First-principles data

- reduced-density amorphous InGaZnO$_4$ (ρ = 5.53 g cm⁻³), O atom (bonded to 2 Ga and 1 Zn; 3.93 Å from the defect) at interstitial H (charge +1; as a hydroxyl; nearest metals Ga at 2.3 Å, Ga at 2.3 Å, Zn at 2.5 Å, In at 2.9 Å and In at 3.0 Å): LAK on r²SCAN geometries (remark: such values missed their lab check; a learned potential made the glass; includes a lasting rearrangement of the glass) C_Q(¹⁷O) 4.11 MHz